Computed values

- Zr2V3Co intermetallic (R-3m): r²SCAN g(E_F) 0.60 per eV per atom
- Pt2Zn2Ga intermetallic (P-3m1): r²SCAN g(E_F) 0.39 per eV per atom
- barium gold indium sulfide (BaAu2InS4) (I222): r2SCAN+rVV10 g(E_F) 0.32 per eV per atom
- lanthanum rhodium iridium boride (La2Rh3Ir2B4) (Fmmm): r²SCAN g(E_F) 0.29 per eV per atom